SrMg2TeO6 (R-3) by r2SCAN+D4 -> ε(0) 11.2
Sc2HfN (Immm) by PBEsol -> cell volume per atom 17.5 Å3/atom
IrIn2 (Fm-3m) by PBEsol -> cell volume per atom 21.1 Å3/atom
AgNi2InSb (P3m1) by PET-OMat-S (machine-learned potential) -> lowest q = 0 optical phonon frequency ν_opt (minus sign if imaginary) 81.84 cm⁻¹
Ba5MgS6 (C2/m) by SevenNet-0 (machine-learned potential) -> compression modulus 42 GPa
SrPdF6 (Fm-3m), +2% biaxial strain in the (001) plane by HSEsol -> lowest q = 0 optical phonon frequency ν_opt (minus sign if imaginary) 25.38 cm⁻¹
ZrMo3C4 (I4/mmm) by GAM -> calculated electronic band gap 0.00 eV
NaScTiPbO6 (R3) by Hartree-Fock -> calculated electronic band gap 11.96 eV
M-type lutetium orthotantalate, -1.5% uniaxial strain along [001], other dimensions held by r2SCAN+rVV10 -> calculated electronic band gap 4.59 eV
La4O4BrClI2 (I4mm) by PBEsol (remark: doubtful: it relaxed to a cell whose proportions differ from the given one's by over 8%) -> cell volume per atom 22.7 Å3/atom
calcium dioxide (Pna2_1), -1% biaxial strain in the (001) plane by r2SCAN+D3(BJ)-ATM -> lowest q = 0 optical phonon frequency ν_opt (minus sign if imaginary) 138.3 cm⁻¹, ε∞ (isotropic average) 3.235, zero-frequency electronic refractive index (directional average) 1.798; vs measured: unstrained CaO2 (tetragonal, I4/mmm): refractive index = 1.895 (at 589 nm)
Ce2Co2Si3Ge3 (C2) by SevenNet-l3i5 (machine-learned potential) -> cell volume per atom 17.0 Å3/atom
HgCu3S3Te (R3m) by HSE06 (remark: doubtful: it includes the strain energy of another functional's geometry) -> E_form -0.06 eV per atom
Al2Se5 (I4/m), -1% uniaxial strain along [100] by PET-MAD-S 1.6 (machine-learned potential) -> total energy per atom referenced to zero strain 0.428 meV/atom, axial stress under uniaxial loading (tensile positive) -0.531 GPa
BaCd2O3 (Immm) by r2SCAN+D3(BJ)-ATM (remark: doubtful) -> ε∞ (isotropic average) 4.836, zero-frequency electronic refractive index (directional average) 2.199
Sr5MgSe4S2 (C2/m) by PBEsol -> ε∞ (isotropic average) 5.441, zero-frequency electronic refractive index (directional average) 2.333
SiSeS (P2/m) by LDA -> highest Γ-point phonon frequency of the simulation cell 521.2 cm⁻¹, mixing energy relative to SiS2 and SiSe2 in the P-3m1 structure 15.25 meV/atom
3R-tungsten disulphide (R3m), +3% shear strain between [1-100] and [11-20] by GFN1-xTB (tight binding) -> lowest q = 0 optical phonon frequency ν_opt (minus sign if imaginary) 305.7 cm⁻¹
Mo2ZrCN2 (I4/mmm) by r2SCAN -> ρ 8.155 g/cm^3, mean NN distance 2.132 Å, mean separation ⟨d⟩ between molybdenum and its 6 closest neighbors 2.213 Å
CaAc2O4 (I4/mmm) by r2SCAN -> lowest q = 0 optical phonon frequency ν_opt (minus sign if imaginary) -115.6 cm⁻¹
W2SnS3Se3 (Cm), +1.6% biaxial strain in the (001) plane by r2SCAN+D3(BJ) -> longest S–X distance (X = first-shell neighbor) 2.720 Å, strain perpendicular to the (001) plane -0.990 %
SrLaNi4 (F-43m) by PBEsol -> bulk resistivity at room temperature 46.5 μΩ·cm
chalcopyrite copper gallium selenide, +2.25% biaxial strain in the (110) plane by r2SCAN -> strain perpendicular to the (110) plane -1.523 %
Ga4AlAsBi4 (R3m) by r2SCAN (remark: doubtful; metallic, and in good metals electrons carry most of the heat; the lattice part leaves out scattering by electrons, so may be too high) -> orientation-averaged phonon thermal conductivity at 300 K for isotopically pure material 8.333 W/m-K
HfSn2S5Se (P3m1) by PBEsol (remark: doubtful: it includes the strain energy of another functional's geometry) -> E_form -0.77 eV per atom
ZrVC (P2_1/m) by HSE06 -> lowest q = 0 optical phonon frequency ν_opt (minus sign if imaginary) 161.7 cm⁻¹
lead tetroxide (Pbam), +4.5% uniaxial strain along [010] by r2SCAN+rVV10 -> total energy per atom referenced to zero strain 9.509 meV/atom, axial stress under uniaxial loading (tensile positive) 3.898 GPa
Y3Ir2Pd (P4/mmm) by LDA (remark: doubtful) -> mean density of states in a window of roughly ±0.2 eV centred on EF 0.467 states/eV per atom
copper iron diselenide (P-4m2) by HSE06 (remark: not the ground state) -> magnetization M 1.24 μ_B/atom
ordered NiSn1.25Ge0.75 (P-43m), +2.4% uniaxial strain along [001] by PBEsol+DMFT -> maximum dynamically screened moment of a d shell in the paramagnetic state 0.037 μ_B, largest instantaneous d-shell magnetic moment 0.957 μ_B, quasiparticle mass renormalization 1.136
Zr4Ti4SiGe3 (I4mm) by r2SCAN -> E_form -0.82 eV per atom
VMn3Sn2C2 (P3m1), on the lattice of VMn3Ga2C2 by PBEsol (remark: doubtful) -> mean density of states in a window of roughly ±0.2 eV centred on EF 0.557 states/eV per atom, spin polarization near the Fermi level -21.33 %, highest spin moment of any atom 1.518 μ_B